Simulation summary

ZrNb₃C₄ (space group R-3m) by the RPA on formation and cohesion (on r2SCAN's orbitals) (remark: from hcp Zr) -> RPA formation energy -0.765 eV per atom
NaCa2IO6 (space group P21/c) by the RPA on formation and cohesion (on r2SCAN's orbitals) -> RPA formation energy -1.99 eV per atom, cohesive energy in the random-phase approximation 4.00 eV per atom
Ti₃NbAu₂C₂ (space group P3m1) by the RPA on formation and cohesion (on r2SCAN's orbitals) (remark: from hcp Ti) -> RPA formation energy -0.61 eV per atom
MgB₄ (space group Pnma) by the RPA on formation and cohesion (on r2SCAN's orbitals) -> RPA formation energy -0.16 eV per atom, cohesive energy in the random-phase approximation 4.91 eV per atom; vs observed: formation enthalpy -25.1 kcal/mol (298 K, high-temperature equilibrium)
gamma-P3N5 (space group Imm2) by the RPA on formation and cohesion (on r2SCAN's orbitals) -> RPA formation energy -0.18 eV per atom, cohesive energy in the random-phase approximation 4.42 eV per atom; vs observed: P3N5 (phase not stated): formation enthalpy -71.4 kcal/mol, or -0.387 eV/atom (298 K)
antimonselite (Sb₂Se₃) by the RPA on formation and cohesion (on r2SCAN's orbitals) -> RPA formation energy -0.27 eV per atom, cohesive energy in the random-phase approximation 2.79 eV per atom; vs observed: formation enthalpy -128.7 kJ/mol (298.15 K), cohesive energy 2.82 eV per atom (heats of formation)
CaNi₄In₆ (space group P-6m2) by the RPA on formation and cohesion (on r2SCAN's orbitals) (remark: from fcc In) -> RPA formation energy -0.20 eV per atom
Ca₇Zr(BO₃)₆ (space group R-3) by the RPA on formation and cohesion (on r2SCAN's orbitals) (remark: from hcp Zr) -> RPA formation energy -3.16 eV per atom